Calculated properties

Mo3 Ti5 [P4/mmm], uniaxial strain ε = -2.25% along [001] by r²SCAN => volume 16 Å³/atom
Co1 Na5 O2 Se1 [P4/mmm] by GGA-PBEsol => net moment 0.2 μB/atom